* amorphous SiO₂ surface bearing 4.1 OH groups per nm², reaction O-H* + GaMe3 → O-GaMe2* + CH4 (GaMe3 = trimethylgallium), surface cell area 1.45 nm²: r2SCAN+rVV10 (remark: this method missed its lab check on barriers; one patch of a glass that a learned potential made; the slab has a lower form) activation barrier (from the adsorbed state) 0.38 eV, transition-state energy (relative to the separated reactants) -0.43 eV
* Si(100)-(2×1):H with one H on each dimer atom, etch step (*Si)2(*SiH)Si(OH) + H2O(g) + H2O(g) → (*Si)(*SiH)Si(OH)2 + *SiH + H2O(g) (H2O breaking the Si-Si back bond, with a second H2O as the proton's relay), 1.18 nm² supercell: r2SCAN+rVV10 (remark: this method missed its lab check on barriers) activation barrier (from the adsorbed state) 1.66 eV, transition-state energy (relative to the separated reactants) 0.69 eV, reverse barrier (from the adsorbed products) 1.48 eV
* amorphous MoO₃ with an OH density of 4.1 nm⁻², as a model of native Mo oxide, reaction C3H9Si* + H2O → C3H10OSi + H* at a full inhibitor layer of (dimethylamino)trimethylsilane (bound by SiMe3(NMe2) + H* → SiC3H9* + C2H7N; 2.7 per nm²), surface cell area 1.46 nm²: optB88-vdW//r2SCAN+rVV10 (remark: r2SCAN+rVV10 missed its lab check on layers' densities and losses; an approximate top, which may be no true saddle; one patch of a glass that a learned potential made) activation barrier (from the adsorbed state) 1.26 eV, transition-state energy (relative to the separated reactants) 0.85 eV
* amorphous AlOF, ligand transfer F* + Sn(acac)2 → acac* + SnF(acac), which hands acac to a top Al atom (originally bonded to 4 F and 2 O), 1.39 nm² cell: RPBE//r2SCAN+rVV10 (remark: r2SCAN+rVV10 missed its lab check on barriers; a lower path may exist; crowded by its periodic images; one site of one small amorphous model; the saddle covers only part of the step; the saddle may be that of another motion; the starting site has a lower form) activation barrier (from the adsorbed state) 2.21 eV, transition-state energy (relative to the separated reactants) 2.52 eV, reverse barrier (from an intermediate) 0.35 eV
* In₂O₃ (bixbyite), (111) surface, no adsorbates, ligand transfer O* + BBr3 → O-BBr2* + Br*, which hands Br to a top In atom (originally bonded to 5 O), 1.78 nm² supercell: HSE06-D3(BJ)//r2SCAN+rVV10 (remark: not checked against measurements; a higher saddle may lie on the way; the barrier may be largely the molecule's release from another site; the ligand ends on another atom; the saddle covers only a later part of the step) activation barrier (from the adsorbed state) 1.03 eV, transition-state energy (relative to the separated reactants) -2.09 eV
* amorphous Al₂O₃ surface bearing 7.2 OH groups per nm², reaction GeCl4 → GeCl3* + Cl*, surface cell area 1.11 nm²: ωB97M-V//r2SCAN+rVV10 (remark: r2SCAN+rVV10 missed its lab check on barriers; a lower path may exist; includes a surface proton's move; one patch of a glass that a learned potential made; the saddle may be that of another motion; the slab has a lower form) activation barrier (from the adsorbed state) 0.93 eV
* chlorine-covered germanium (111) surface, reaction SiH4(g) + Cl* → SiH3* + HCl(g) (exchange with a surface group; the two bonds swap partners) at a surface Ge atom, 1.25 nm² supercell: rev-vdW-DF2//r2SCAN+rVV10 (remark: not checked against measurements) activation barrier (from the adsorbed state) 2.27 eV, transition-state energy (relative to the separated reactants) 2.14 eV, reverse barrier (from the adsorbed products) 2.18 eV, overall barrier (largest rise from any state to a later one, desorption included) 2.27 eV
* (0001) face of beta-Si₃N₄ carrying 6.0 OH and 6.0 NH groups per square nanometer, etch step (*N)2(*NH)Si(OH) + HF(g) → (*N)2SiF(OH)···*NH2 (HF adding across the Si-N back bond (to *NH)), cell area 1.50 nm²: RPBE//r2SCAN+rVV10 (remark: r2SCAN+rVV10 missed its lab check on barriers; the surface is metastable, as it has a lower form) activation barrier (from the adsorbed state) 1.39 eV, transition-state energy (relative to the separated reactants) 1.12 eV, reverse barrier (from an intermediate) 0.24 eV